Calculated properties

Crystal; Case; Method; Remark; q_IAO(Se) in the ground state [e]
Si₃N₄/Al₀.₂₅Ga₀.₇₅N (polar faces); "added Se atom (bonded to 2 Si at 2.29 to 2.30 Å and 1 Al at 2.38 Å; 1.4 Å into the amorphous Si3N4 from the interface at the metal face (0001) of Al0.25Ga0.75N) at an N dangling bond (backed by two Si and one Al) with Se in place of the N (charge +2; 1.4 Å into the amorphous Si3N4 from the interface at the metal face (0001) of Al0.25Ga0.75N) in a stack"; DFT-HSE06; "one small model of the interface; includes a wider rearrangement of the stack; its carriers may lie in a trap of the stack's own; a bond of the stack has broken"; -0.20